First-principles data

## rutile germanium(IV) oxide in P4<sub>2</sub>/mnm, #136, Y replacing Ge (Y<sub>Ge</sub>), charge 0, spin 1/2, about Cs symmetry, nucleus: Ge with 6 O at 1.79 to 1.93 Å, 1.93 Å from the atom with the most spin
DD-PBE0 on HSE06 geometries results
quadrupole coupling eQVzz/h of ⁷³Ge: 29.6 MHz
net spin on the atom (in its Voronoi cell): -0.008 electrons

## monoclinic ZrO2 in P21/c, Ge on Zr's site next to a vacancy of O, charge +1, spin 1/2, on the O site with 3 Zr at a mean 2.09 Å, about C1 symmetry, nucleus: Ge with 4 O at 1.82 to 2.09 Å, part of the defect and with the most spin
HSE06 results
remark: this charge is never the stable one
quadrupole coupling eQVzz/h of ⁷³Ge: 26.6 MHz
field-gradient asymmetry η: 0.70
net spin on the atom (in its Voronoi cell): 0.476 electrons
net s spin on the atom (in its PAW sphere): 0.248 electrons
net p spin on the atom (in its PAW sphere): 0.121 electrons
net d spin on the atom (in its PAW sphere): 0.004 electrons

## cubic yttrium sesquioxide in Ia-3, #206, complex formed by Al replacing Y and Ge replacing Y (Al<sub>Y</sub>–Ge<sub>Y</sub>), charge 0, spin 1/2, on the Y site with 6 O at a mean 2.28 Å and the Y site with 6 O at a mean 2.28 Å, about C1 symmetry, nucleus: Ge with 3 O at 1.82 to 1.89 Å, part of the defect and with the most spin
r2SCAN on HSE06 geometries results
remark: this charge is never the stable one
quadrupole coupling eQVzz/h of ⁷³Ge: 20.0 MHz
net spin on the atom (in its Voronoi cell): 0.484 electrons